optB88-vdW//rev-vdW-DF2 gives Ru(CH3)(CO)2/Ru(0001) (remark: the same calculation in rev-vdW-DF2 missed its lab check) a ΔEf [Ru(s), CH4(g), H2O(g), H2(g) reference] of 3.07 eV. RPBE//rev-vdW-DF2 gives CH2C(O)CHCCH/Mo(110) (remark: the same calculation in rev-vdW-DF2 missed its lab check) a formation energy referenced to gas-phase CH4, H2O and H2 of 5.06 eV. HSE gives the nitrogen-on-oxygen substitutional defect in InGaZnO4 (amorphous, low density, 5.53 g/cm³) (O site originally coordinated by two Ga (1.81, 1.90 Å) and one In (2.14 Å), Fermi level at the CBM, referenced to ½N2 and ½O2) (remark: a learned potential made the glass; not checked against measurements, and a related check on crystals missed; one site in one model) a formation energy of the defect in the +1 charge state of 5.97 eV and a formation energy of the defect in the -1 charge state of 4.06 eV. rev-vdW-DF2 gives CH2OH adsorbed on Rh(111) with a precoverage of 9.9 CO nm⁻² (1.01 nm² surface supercell) (remark: this method missed its lab check on clean surfaces) a formation energy referenced to gas-phase CH4, H2O and H2 of 1.33 eV and a change in adsorption energy relative to the clean surface (positive = weaker binding) of 0.42 eV.